DFT results

Pt<sub>4</sub>Ag<sub>6</sub>LiAu (I4/mmm) was studied in MACE-MPA-0 (machine-learned potential) (remark: without LO-TO splitting), where its top zone-centre optical mode equals 301 cm^-1. Within r2SCAN+SOC, In<sub>3</sub>AuAs<sub>4</sub> (I-42m) is found to have a mean atomic volume of 27 Å3/atom.